DFT results

Task: estimate the HSE06 ΔSCF on r²SCAN+rVV10 geometries result for an F atom (bonded to Si, and to Hf of the surface; F-Si 1.71 Å, F-surface Hf 2.20 Å) of intact adsorbed SiF4 on bare monoclinic HfO2(001) (coverage 0.95 per nm²) (remark: not checked against measurements; the surface is metastable, as it has a lower form; at best metastable, as a reacted form is lower; a bond of the surface opens).
Answer: F 1s binding energy shift relative to F bonded to Si in gas-phase SiF4 -1.43 eV